DFT results

compound  space group  functional  density of states within about 0.2 eV of the Fermi energy [states/eV per atom]  average electron speed at the Fermi level [10⁵ m/s]
Sc$_2$C  No. 164  MS-PBEl  0.784  2.167